When Cs2Sb3Te6 (C2/m) is calculated with r²SCAN+rVV10, the bulk modulus K is 24 GPa.